When the (11-20) surface plane of LuSF (R-3m) (film thickness 5.8 Å) is calculated with hybrid DFT (HSE06), the mean nearest-neighbour (NN) spacing is 2.376 Å, the film thickness (nucleus to nucleus) is 4.199 Å and the shortest interatomic distance is 2.148 Å.

When a thin (110)-oriented layer of MnFe3PtPd (around 8 Å in thickness, indices relative to the ordered structure's axes, outermost Mn exchanged for Cr) is calculated with DFT (PBEsol) (remark: doubtful), the mean nearest-neighbour (NN) spacing is 2.471 Å, the geometric thickness (center to center of the outermost atoms) is 6.525 Å and the nearest-neighbour separation between a substitutional atom and the host film is 2.422 Å.

We ran DFT (r2SCAN) on the (0001) surface plane of Mg4Zn3 (P63/m) (film thickness 9.2 Å) and found that its mean nearest-neighbour (NN) spacing is 2.722 Å, its film thickness (nucleus to nucleus) is 7.603 Å and its shortest interatomic distance is 2.625 Å.

We ran DFT (r2SCAN) on the (010) surface of Ti2Cu3Al (Cmmm) (6.3 Å film) and found that its mean nearest-neighbour (NN) spacing is 2.538 Å, its film thickness (nucleus to nucleus) is 4.388 Å and its shortest interatomic distance is 2.462 Å.

When the (10-10) surface of TaFeGe (P-62m) (10.7 Å film) is calculated with DFT (PBEsol), the mean nearest-neighbour (NN) spacing is 2.446 Å, the film thickness (nucleus to nucleus) is 9.623 Å and the shortest interatomic distance is 2.309 Å.

We ran DFT (r2SCAN) on the (001) surface of Pd6Au5Al (Immm) (12.4 Å film) and found that its mean nearest-neighbour (NN) spacing is 2.640 Å, its film thickness (nucleus to nucleus) is 11.12 Å and its shortest interatomic distance is 2.515 Å.

When a (110) film of Co2ZnSi (about 11 Å thick (on the ordered crystal's own axes), with Fe for the outermost Co) is calculated with DFT (PBEsol), the mean nearest-neighbour (NN) spacing is 2.366 Å, the geometric thickness (center to center of the outermost atoms) is 9.837 Å and the nearest-neighbour separation between a substitutional atom and the host film is 2.322 Å.

When a thin (010)-oriented layer of CaY2Te3 (around 9 angstroms thick, outermost calcium swapped out for magnesium) is calculated with DFT (PBEsol), the mean nearest-neighbour (NN) spacing is 2.954 Å, the geometric thickness (center to center of the outermost atoms) is 6.555 Å and the nearest-neighbour separation between a substitutional atom and the host film is 2.886 Å.